unsupported 6-cation-layer HfO₂ (112) slab cleaved from the tetragonal P42/nmc phase, indexed with a = 3.6 Å, b = 3.6 Å, c = 5.2 Å, no adsorbates, symmetry imposed by r2SCAN on r2SCAN+rVV10 geometries (remark: not checked against measurements; keeps its phase only while its symmetry is held) -> surface formation energy (mean of both faces) 1.8 J/m^2, relative energy with the bulk monoclinic (P21/c) phase set to zero 839.4 meV per cation, absolute vacuum-level difference between the two surfaces 0.00 eV